DFT results

compound & system & functional & stockholder (Hirshfeld) charge on Mg [e] & Hirshfeld charge on the tert-butyl group [e] & stockholder (Hirshfeld) charge on Cl [e] \\
\hline
gaseous Mg(tBu)Cl & name: (tert-butyl)chloromagnesium & ωB97X-D3(BJ) & 0.65 & -0.27 & -0.39 \\